Calculated properties

Calculations on the recoil ejection of SiF from the surface of Si(110), with one H on each top Si atom, then modified (H replaced by F: 7.2 per nm²) (kick along the outward normal to the group SiF as a whole, which has 3 Si-Si bonds to the surface and whose Si lies 1.33 Å below the highest atom, 1.25 nm² cell at 0 K, one trajectory after a recoil of 8.874 eV) with r²SCAN molecular dynamics yield a ΔE_pot at 8.79 fs of 0.89 eV, a ΔE_pot at 17.79 fs of 2.39 eV, a ΔE_pot at 29.79 fs of 4.11 eV, a ΔE_pot at 41.79 fs of 5.18 eV, a ΔE_pot at 59.79 fs of 6.36 eV and a ΔE_pot at 82.29 fs of 7.14 eV. Calculations on the recoil ejection of F from the surface of fluorinated monoclinic HfO₂(-111) surface with 18.3 F atoms per nm² (one run with a 8.179 eV kick on the outermost F atom, surface bond count 1 (F-Hf), 25° from the outward normal at a random open azimuth, 1.31 nm² surface cell at 0 K) with r²SCAN molecular dynamics yield a ΔE_pot at 7.25 fs of 2.06 eV, a ΔE_pot at 14.62 fs of 3.83 eV, a ΔE_pot at 23.4 fs of 5.01 eV, a ΔE_pot at 35.52 fs of 5.83 eV and a ΔE_pot at 47.24 fs of 6.16 eV. With r²SCAN molecular dynamics, we obtain for the recoil ejection of S from the surface of initially bare Cu(111), then modified (added S: 9.1 per nm²) (kick along the outward normal to the S atom, which has 3 S-Cu bonds to the surface and is outermost, 0.66 nm² cell at 0 K, one trajectory after a recoil of 6.884 eV) a ΔE_pot at 8.45 fs of 0.93 eV, a ΔE_pot at 18.21 fs of 2.79 eV, a ΔE_pot at 30.67 fs of 4.26 eV, a ΔE_pot at 44.03 fs of 4.98 eV, a ΔE_pot at 68.84 fs of 5.66 eV and a ΔE_pot at 98.54 fs of 5.96 eV. Calculations on the recoil ejection of TiF2 from the surface of initially bare TiN(100), then modified (N replaced by 3 F: 1.4 per nm²) (kick along the outward normal to the group TiF2 as a whole with ligands that it shared with its neighbours, which has 4 Ti-N and 4 F-Ti bonds to the surface and whose Ti lies 1.79 Å below the highest atom, 0.71 nm² cell at 0 K, one trajectory after a recoil of 9.158 eV) with r²SCAN molecular dynamics yield a ΔE_pot at 137.66 fs of 6.91 eV, a ΔE_pot at 171.34 fs of 6.88 eV and a ΔE_pot at 207.83 fs of 6.75 eV.